Computed values

HSE06+BSE predicts that Sr2F2ClBr (P4mm) has a refractive index at 589 nm with excitons of 1.874. HSE06+BSE gives TlCaSeCl (R3m) a refractive index at 589 nm with excitons of 2.562.